Computed values

When O_i near the a-Al₂O₃/a-InGa₃Zn₂O₈ interface (within amorphous InGa₃Zn₂O₈, 0.2 Å off interface 1, attached to 1 O in charge state q = +2, to 2 Ga and 2 Zn in charge state q = -2) is calculated with TASK (remark: one site in one model; includes a wider rearrangement of the stack; the defect moves or rebonds away from this site; the same calculation in HSE06 missed its lab check), the thermodynamic transition level ε(+1/0) relative to the valence band maximum of amorphous InGa₃Zn₂O₈ is 1.04 eV.
When N on O's site near the interface of amorphous HfO2 on amorphous InGa3Zn2O8 (2.3 Å into the amorphous InGa3Zn2O8 from interface 1) is calculated with r2SCAN meta-GGA (remark: one site in one model; a metastable level in HSE06; the glass itself may hold the carrier; includes a wider rearrangement of the stack; the same calculation in HSE06 missed its lab check), the thermodynamic transition level ε(+3/+2) relative to the valence band maximum of amorphous InGa₃Zn₂O₈ is 1.41 eV and the thermodynamic transition level ε(+2/+1) relative to the valence band maximum of amorphous InGa₃Zn₂O₈ is 1.15 eV.